[HSE06 on r²SCAN geometries] amorphous In-Zn oxide (In:Zn = 1:5), Zn atom (neighbours O at 1.93, 1.96, 1.97 and 2.02 Å; nearest metal Zn at 2.97 Å; 2.41 Å from the defect) at interstitial H (charge 0; as H on metal; nearest metals Zn at 1.7 Å, Zn at 1.7 Å, Zn at 2.4 Å, Zn at 2.5 Å and Zn at 2.9 Å) (remark: a learned potential made the glass; the structure isn't a minimum in HSE06; the isotropic part lacks core polarization; this form is never the stable one in HSE06): ⁶⁷Zn Fermi contact coupling constant = -11.0 MHz, ⁶⁷Zn hyperfine tensor eigenvalue closest to zero = -10.1 MHz, ⁶⁷Zn hyperfine coupling Ayy (intermediate-magnitude principal value) = -10.6 MHz, largest-magnitude principal component of the zinc-67 hyperfine interaction = -12.2 MHz
[LAK on r²SCAN geometries] amorphous multicomponent oxide with In, Ga and Zn cations in a mole ratio of 1:3:6, Zn atom (neighbours O at 1.87, 2.00, 2.12, 2.18 and 2.33 Å; nearest metal Zn at 2.88 Å; 2.84 Å from the defect) at interstitial H (charge 0; as H on metal; nearest metals Zn at 1.7 Å, Zn at 1.7 Å, Ga at 2.8 Å, Zn at 2.8 Å and Zn at 3.1 Å) (remark: a learned potential made the glass; the structure isn't a minimum in HSE06; the isotropic part lacks core polarization; this form is never the stable one in HSE06): ⁶⁷Zn Fermi contact coupling constant = -6.8 MHz, ⁶⁷Zn hyperfine tensor eigenvalue closest to zero = -5.9 MHz, ⁶⁷Zn hyperfine coupling Ayy (intermediate-magnitude principal value) = -6.9 MHz, largest-magnitude principal component of the zinc-67 hyperfine interaction = -7.4 MHz
[r2SCAN meta-GGA] amorphous InGaZnO4 cooled from the melt at 3 K/ps, Zn atom (neighbours O at 1.91, 1.94, 2.07 and 2.11 Å; nearest metal Zn at 2.84 Å; 5.12 Å from the defect) at an O vacancy holding two H (charge +1; as H2; the missing O was bonded to 1 In, 1 Ga and 1 Zn; nearest metals In at 2.1 Å, Zn at 2.4 Å, Zn at 2.9 Å, Ga at 3.0 Å and Ga at 3.2 Å) (remark: not checked against measurements; a learned potential made the glass; it may ionize in a larger cell; the isotropic part lacks core polarization; this form is never the stable one in HSE06): ⁶⁷Zn Fermi contact coupling constant = 44.3 MHz, ⁶⁷Zn hyperfine tensor eigenvalue closest to zero = 43.6 MHz, ⁶⁷Zn hyperfine coupling Ayy (intermediate-magnitude principal value) = 43.7 MHz, largest-magnitude principal component of the zinc-67 hyperfine interaction = 45.7 MHz
[r2SCAN meta-GGA] In-Zn-O in the amorphous phase (In:Zn at. ratio 1:3), Zn atom (neighbours O at 1.96, 1.96, 2.14, 2.25 and 2.45 Å; H at 2.00 Å; nearest metal Zn at 2.74 Å; 2.0 Å from the defect) at interstitial H (charge 0; as H on metal; nearest metals Zn at 1.7 Å, Zn at 2.0 Å, Zn at 2.2 Å, Zn at 2.7 Å and Zn at 2.8 Å) (remark: a learned potential made the glass; the structure isn't a minimum in HSE06; the isotropic part lacks core polarization; this form is never the stable one in HSE06): ⁶⁷Zn Fermi contact coupling constant = -26.6 MHz, ⁶⁷Zn hyperfine tensor eigenvalue closest to zero = -22.7 MHz, ⁶⁷Zn hyperfine coupling Ayy (intermediate-magnitude principal value) = -27.1 MHz, largest-magnitude principal component of the zinc-67 hyperfine interaction = -30.0 MHz
[HSE06 on r²SCAN geometries] Ga-Zn-O in the amorphous phase (Ga:Zn at. ratio 1:5), Zn atom (neighbours O at 1.95, 2.00 and 2.03 Å; nearest metal Zn at 2.76 Å; 1.91 Å from the defect) with the most spin in its sphere at an O vacancy (charge +1; the missing O was bonded to 4 Zn; nearest metals Zn at 1.8 Å, Zn at 1.9 Å, Zn at 2.4 Å, Zn at 3.0 Å and Zn at 3.1 Å) (remark: not checked against measurements; a learned potential made the glass; the isotropic part lacks core polarization; this form is never the stable one in HSE06): ⁶⁷Zn Fermi contact coupling constant = 331 MHz, ⁶⁷Zn hyperfine tensor eigenvalue closest to zero = 320 MHz, ⁶⁷Zn hyperfine coupling Ayy (intermediate-magnitude principal value) = 321 MHz, largest-magnitude principal component of the zinc-67 hyperfine interaction = 352 MHz
[LAK on r²SCAN geometries] amorphous multicomponent oxide with In, Ga and Zn cations in a mole ratio of 1:3:2, Zn atom (neighbours O at 1.89, 1.97 and 2.01 Å; nearest metal In at 2.77 Å; 4.78 Å from the defect) with the most spin in its sphere at an O vacancy holding one H (charge 0; as H on metal; the missing O was bonded to 1 In, 1 Ga and 2 Zn; nearest metals Ga at 1.6 Å, Zn at 1.9 Å, In at 2.6 Å, Zn at 2.6 Å and Zn at 3.6 Å) (remark: not checked against measurements; a learned potential made the glass; it may ionize in a larger cell; the isotropic part lacks core polarization; this form is never the stable one in HSE06): ⁶⁷Zn Fermi contact coupling constant = 390 MHz, ⁶⁷Zn hyperfine tensor eigenvalue closest to zero = 377 MHz, ⁶⁷Zn hyperfine coupling Ayy (intermediate-magnitude principal value) = 380 MHz, largest-magnitude principal component of the zinc-67 hyperfine interaction = 414 MHz
[LAK on r²SCAN geometries] Ga-Zn-O in the amorphous phase (Ga:Zn at. ratio 1:2), Zn atom (neighbours O at 1.87, 1.94 and 1.95 Å; nearest metal Zn at 2.98 Å; 2.09 Å from the defect) at an O vacancy (charge +1; the missing O was bonded to 1 Ga and 3 Zn; nearest metals Ga at 2.0 Å, Zn at 2.1 Å, Zn at 2.3 Å, Zn at 2.4 Å and Zn at 3.5 Å) (remark: not checked against measurements; a learned potential made the glass; the isotropic part lacks core polarization; this form is never the stable one in HSE06): ⁶⁷Zn Fermi contact coupling constant = 27.2 MHz, ⁶⁷Zn hyperfine tensor eigenvalue closest to zero = 21.7 MHz, ⁶⁷Zn hyperfine coupling Ayy (intermediate-magnitude principal value) = 25.2 MHz, largest-magnitude principal component of the zinc-67 hyperfine interaction = 34.9 MHz
[r2SCAN meta-GGA] amorphous multicomponent oxide with In, Ga and Zn cations in a mole ratio of 5:1:6, Zn atom (neighbours O at 1.96, 1.97, 1.98 and 2.11 Å; H at 1.74 Å; nearest metal Zn at 2.90 Å; 1.74 Å from the defect) at interstitial H (charge 0; as H on metal; nearest metals Zn at 1.7 Å, In at 2.5 Å, Zn at 3.1 Å, In at 3.1 Å and In at 3.3 Å) (remark: a learned potential made the glass; the structure isn't a minimum in HSE06; the isotropic part lacks core polarization; this form is never the stable one in HSE06): ⁶⁷Zn Fermi contact coupling constant = -82.0 MHz, ⁶⁷Zn hyperfine tensor eigenvalue closest to zero = -71.0 MHz, ⁶⁷Zn hyperfine coupling Ayy (intermediate-magnitude principal value) = -75.0 MHz, largest-magnitude principal component of the zinc-67 hyperfine interaction = -99.0 MHz
[LAK on r²SCAN geometries] amorphous multicomponent oxide with In, Ga and Zn cations in a mole ratio of 1:1:4, Zn atom (neighbours O at 1.92, 1.97, 1.99 and 2.03 Å; H at 2.02 Å; nearest metal Zn at 2.94 Å; 2.02 Å from the defect) at interstitial H (charge 0; as H on metal; nearest metals Zn at 1.8 Å, Zn at 2.0 Å, In at 2.4 Å, Zn at 2.6 Å and In at 3.0 Å) (remark: a learned potential made the glass; the structure isn't a minimum in HSE06; the isotropic part lacks core polarization; this form is never the stable one in HSE06): ⁶⁷Zn Fermi contact coupling constant = -21.6 MHz, ⁶⁷Zn hyperfine tensor eigenvalue closest to zero = -12.4 MHz, ⁶⁷Zn hyperfine coupling Ayy (intermediate-magnitude principal value) = -24.8 MHz, largest-magnitude principal component of the zinc-67 hyperfine interaction = -27.5 MHz
[HSE06 on r²SCAN geometries] amorphous multicomponent oxide with In, Ga and Zn cations in a mole ratio of 1:1:2, Zn atom (neighbours O at 1.97, 1.98, 2.01 and 2.02 Å; nearest metal Zn at 2.89 Å; 5.1 Å from the defect) at an O vacancy holding one H (charge 0; as H on metal; the missing O was bonded to 2 Ga and 1 Zn; nearest metals Ga at 1.9 Å, Zn at 2.5 Å, Ga at 2.7 Å, Zn at 3.1 Å and Zn at 3.2 Å) (remark: not checked against measurements; a learned potential made the glass; the isotropic part lacks core polarization; this form is never the stable one in HSE06): ⁶⁷Zn Fermi contact coupling constant = 18.5 MHz, ⁶⁷Zn hyperfine tensor eigenvalue closest to zero = 17.5 MHz, ⁶⁷Zn hyperfine coupling Ayy (intermediate-magnitude principal value) = 17.7 MHz, largest-magnitude principal component of the zinc-67 hyperfine interaction = 20.1 MHz
[HSE06 on r²SCAN geometries] amorphous Ga-Zn oxide (Ga:Zn = 2:1), Zn atom (neighbours O at 1.94, 1.98, 2.05, 2.22 and 2.27 Å; nearest metal Ga at 3.12 Å; 3.34 Å from the defect) at an O vacancy holding one H (charge 0; as H on metal; the missing O was bonded to 2 Ga and 1 Zn; nearest metals Ga at 1.6 Å, Ga at 1.8 Å, Zn at 2.1 Å, Ga at 3.2 Å and Ga at 3.3 Å) (remark: not checked against measurements; a learned potential made the glass; the isotropic part lacks core polarization; this form is never the stable one in HSE06): ⁶⁷Zn Fermi contact coupling constant = 11.6 MHz, ⁶⁷Zn hyperfine tensor eigenvalue closest to zero = 10.5 MHz, ⁶⁷Zn hyperfine coupling Ayy (intermediate-magnitude principal value) = 10.9 MHz, largest-magnitude principal component of the zinc-67 hyperfine interaction = 13.4 MHz
[r2SCAN meta-GGA] Ga-Zn-O in the amorphous phase (Ga:Zn at. ratio 1:1), Zn atom (neighbours O at 1.85 and 2.04 Å; nearest metal Ga at 2.76 Å; 2.39 Å from the defect) with the most spin in its sphere at an O vacancy holding one H (charge 0; as H on metal; the missing O was bonded to 2 Ga and 1 Zn; nearest metals Ga at 1.8 Å, Ga at 2.0 Å, Zn at 2.4 Å, Ga at 3.6 Å and Ga at 3.7 Å) (remark: not checked against measurements; a learned potential made the glass; the isotropic part lacks core polarization; this form is never the stable one in HSE06): ⁶⁷Zn Fermi contact coupling constant = 685 MHz, ⁶⁷Zn hyperfine tensor eigenvalue closest to zero = 673 MHz, ⁶⁷Zn hyperfine coupling Ayy (intermediate-magnitude principal value) = 675 MHz, largest-magnitude principal component of the zinc-67 hyperfine interaction = 707 MHz
[LAK on r²SCAN geometries] amorphous multicomponent oxide with In, Ga and Zn cations in a mole ratio of 4:2:3, Zn atom (neighbours O at 1.93, 1.95, 1.96 and 1.99 Å; nearest metal Zn at 2.99 Å; 4.02 Å from the defect) at interstitial H (charge 0; as H on metal; nearest metals Zn at 1.8 Å, Ga at 2.6 Å, Zn at 2.8 Å, In at 2.8 Å and In at 3.1 Å) (remark: a learned potential made the glass; the structure isn't a minimum in HSE06; the isotropic part lacks core polarization; this form is never the stable one in HSE06): ⁶⁷Zn Fermi contact coupling constant = 0.4 MHz, ⁶⁷Zn hyperfine tensor eigenvalue closest to zero = -0.7 MHz, ⁶⁷Zn hyperfine coupling Ayy (intermediate-magnitude principal value) = -1.6 MHz, largest-magnitude principal component of the zinc-67 hyperfine interaction = 3.3 MHz
[LAK on r²SCAN geometries] amorphous multicomponent oxide with In, Ga and Zn cations in a mole ratio of 2:1:2, Zn atom (neighbours O at 1.94, 1.94, 1.99 and 2.27 Å; H at 1.70 Å; nearest metal In at 3.02 Å; 1.7 Å from the defect) at interstitial H (charge 0; as H on metal; nearest metals Zn at 1.7 Å, Zn at 2.8 Å, Ga at 2.9 Å, In at 3.2 Å and In at 3.3 Å) (remark: a learned potential made the glass; the structure isn't a minimum in HSE06; the isotropic part lacks core polarization; this form is never the stable one in HSE06): ⁶⁷Zn Fermi contact coupling constant = -11.8 MHz, ⁶⁷Zn hyperfine tensor eigenvalue closest to zero = 13.4 MHz, ⁶⁷Zn hyperfine coupling Ayy (intermediate-magnitude principal value) = -18.7 MHz, largest-magnitude principal component of the zinc-67 hyperfine interaction = -30.2 MHz
[r2SCAN meta-GGA] amorphous In-Ga-Zn oxide (In:Ga:Zn = 2:3:1), Zn atom (neighbours O at 1.93, 1.93, 2.03 and 2.10 Å; nearest metal Ga at 2.74 Å; 2.23 Å from the defect) at an O vacancy (charge +1; the missing O was bonded to 2 In, 1 Ga and 1 Zn; nearest metals In at 1.9 Å, Zn at 2.2 Å, In at 2.4 Å, Ga at 2.6 Å and Ga at 3.7 Å) (remark: not checked against measurements; a learned potential made the glass; it may ionize in a larger cell; the isotropic part lacks core polarization; this form is never the stable one in HSE06): ⁶⁷Zn Fermi contact coupling constant = 24.7 MHz, ⁶⁷Zn hyperfine tensor eigenvalue closest to zero = 21.9 MHz, ⁶⁷Zn hyperfine coupling Ayy (intermediate-magnitude principal value) = 23.9 MHz, largest-magnitude principal component of the zinc-67 hyperfine interaction = 28.3 MHz
[LAK on r²SCAN geometries] amorphous In-Ga-Zn oxide (In:Ga:Zn = 1:2:1), Zn atom (neighbours O at 1.87, 1.91 and 2.01 Å; nearest metal Ga at 3.11 Å; 2.41 Å from the defect) at an O vacancy (charge +1; the missing O was bonded to 1 In, 2 Ga and 1 Zn; nearest metals Ga at 1.8 Å, In at 2.4 Å, Ga at 2.4 Å, Zn at 2.4 Å and Ga at 3.5 Å) (remark: not checked against measurements; a learned potential made the glass; the isotropic part lacks core polarization; this form is never the stable one in HSE06): ⁶⁷Zn Fermi contact coupling constant = 6.1 MHz, ⁶⁷Zn hyperfine tensor eigenvalue closest to zero = 3.5 MHz, ⁶⁷Zn hyperfine coupling Ayy (intermediate-magnitude principal value) = 4.6 MHz, largest-magnitude principal component of the zinc-67 hyperfine interaction = 10.2 MHz